LiAlSe2 in Aem2 was studied in DFT-PBEsol, where its enthalpy of formation equals -1.01 eV atom⁻¹.
SrTiSb in I4/mmm was studied in DFT-r2SCAN, where its enthalpy of formation equals -0.68 eV atom⁻¹.
Sc3BiTe2 in Immm was studied in DFT (LDA) (remark: doubtful: it includes the strain energy of another functional's geometry), where its enthalpy of formation equals -1.05 eV atom⁻¹.
ordered GaP0.375Sb0.625 in P3m1 was studied in PBEsol+D3(BJ) (remark: doubtful: it includes the strain energy of another functional's geometry), where its enthalpy of formation equals -0.10 eV atom⁻¹.
Within vdW-DF2, LaW2SiGeC in P4mm is found to have an enthalpy of formation of -0.24 eV atom⁻¹.
C10H10F2CdN6O2 in P-1 was studied in HSE06+D3(BJ) (remark: doubtful: it includes the strain energy of another functional's geometry), where its enthalpy of formation equals -0.37 eV atom⁻¹.
Within DFT-HSE06, Al2GaP2As in I4mm (remark: doubtful: it includes the strain energy of another functional's geometry) is found to have an enthalpy of formation of -0.21 eV atom⁻¹.
Within DFT (LDA), SnGe12Si in R3m (remark: doubtful: it includes the strain energy of another functional's geometry) is found to have an enthalpy of formation of 0.03 eV atom⁻¹.
Within DFT (LDA), ordered Ga0.5In0.5As0.75Sb0.25 in P3m1 is found to have an enthalpy of formation of -0.20 eV atom⁻¹.
CuAuSn6 in R-3 was studied in rSCAN (remark: doubtful: it includes the strain energy of another functional's geometry), where its enthalpy of formation equals 0.09 eV atom⁻¹.
ScHf3C2Te2 in P-3m1 (P-3m1-ordered, unlike-pair fraction 17%) was studied in DFT-r2SCAN, where its enthalpy of formation equals -1.01 eV atom⁻¹.
Within DFT-r2SCAN, PuGa3 in Pm-3m is found to have an enthalpy of formation of -0.48 eV atom⁻¹.
Within HSE06+D3(BJ), V3Se4Te2 in P3m1 (remark: doubtful: it includes the strain energy of another functional's geometry) is found to have an enthalpy of formation of -0.66 eV atom⁻¹.
NiGaSe2 in P-4m2 was studied in DFT-PBEsol, where its enthalpy of formation equals -0.37 eV atom⁻¹.
Within DFT-r2SCAN, CrV2Te4 in C2/m (remark: doubtful: it includes the strain energy of another functional's geometry) is found to have an enthalpy of formation of -0.40 eV atom⁻¹.
RbCrS2O8 in P-3 was studied in vdW-DF2, where its enthalpy of formation equals -1.76 eV atom⁻¹.
PdAl2 in Fm-3m was studied in PET-OMat-S (machine-learned potential), where its enthalpy of formation equals -0.61 eV atom⁻¹.
Within DFT-HSE06, ordered HgS0.25Se0.75 in Pmm2 is found to have an enthalpy of formation of -0.29 eV atom⁻¹.
CaSnZn2O4 in Imm2 was studied in r²SCAN+D3(BJ) (remark: doubtful: it includes the strain energy of another functional's geometry), where its enthalpy of formation equals -1.71 eV atom⁻¹.
As measured, Mg2TiO4 (Fd-3m) has a formation enthalpy of -3.2041 eV/atom (298 K). Within DFT-PBEsol, Mg2TiO4 in P4122 is found to have an enthalpy of formation of -3.00 eV atom⁻¹.
Within PET-MAD-S 1.6 (machine-learned potential), AuZn2Pd in P4/mmm (remark: doubtful: it relaxed to a cell whose proportions differ from the given one's by over 8%) is found to have an enthalpy of formation of -0.42 eV atom⁻¹.
AsSb2Se4 in R-3m was studied in PET-MAD-S 1.6 (machine-learned potential) (remark: doubtful: it includes the strain energy of another functional's geometry), where its enthalpy of formation equals -0.10 eV atom⁻¹.
Within MACE-MPA-0 (machine-learned potential), HfSeCl2 in R3m is found to have an enthalpy of formation of -1.00 eV atom⁻¹.
Within DFT-r2SCAN, TiMo2TaSi4 in Pmm2 is found to have an enthalpy of formation of -0.29 eV atom⁻¹.
Within RPA@PBEsol, RhRu7 in Fm-3m (remark: doubtful: it includes the strain energy of another functional's geometry) is found to have an enthalpy of formation of 0.07 eV atom⁻¹.
Within PET-OMat-S (machine-learned potential), Hf5Tl2N3 in R-3m is found to have an enthalpy of formation of -1.10 eV atom⁻¹.
Within PET-OMat-S (machine-learned potential), ordered In0.5Al0.25Ga0.25P0.5As0.5 in P1 is found to have an enthalpy of formation of -0.32 eV atom⁻¹.
MgSc2Ru in P4/mmm was studied in MACE-MPA-0 (machine-learned potential), where its enthalpy of formation equals -0.39 eV atom⁻¹.
WTiMo2Te8 in Imm2 was studied in rev-vdW-DF2, where its enthalpy of formation equals -0.27 eV atom⁻¹.
Within BEEF-vdW, Cu2ZnGeTe3Se in P1 (P1-ordered, unlike-pair fraction 42%) (remark: doubtful: it includes the strain energy of another functional's geometry) is found to have an enthalpy of formation of -0.20 eV atom⁻¹.
Within BEEF-vdW, HNiTe2 in Pmn21 (remark: doubtful: it includes the strain energy of another functional's geometry) is found to have an enthalpy of formation of 0.04 eV atom⁻¹.
RuWO5 in C2/c was studied in DFT-r2SCAN (remark: doubtful: it includes the strain energy of another functional's geometry), where its enthalpy of formation equals -1.46 eV atom⁻¹.